formula; system; method; remark; segregation energy at the most favourable site relative to the corresponding bulk CuAl2 site, negative if bound [eV]
Sn substituting for Al at the (101)[010] symmetric tilt grain boundary in θ-CuAl2; GB solute coverage = 1.08 atoms nm⁻²; RPBE; "not checked against measurements; a lower structure of the clean boundary exists"; -0.33